Q: What does PBEsol give for the (110) surface of HfZr2Ag [P4/mmm] (6.7 Å film)?
A: The WF is 3.92 eV.

Q: What does SG4 give for a (101̄0)-oriented surface of Sr-Au-Al compound Sr₂Au₃Al₆ [P6̄2m] (d_slab = 13.7 Å)?
A: The WF is 3.08 eV.

Q: What does HISS+SOC give for a (110)-oriented surface of Pt-Pd-Cu compound PtPdCu₂ [Fm3̄m] (d_slab = 10.5 Å)?
A: The WF is 5.32 eV.

Q: What does TM give for a (110)-oriented surface of Mn-Fe-Ni-Ga compound MnFeNiGa [F4̄3m] (d_slab = 8.0 Å) (remark: doubtful)?
A: The WF is 4.74 eV.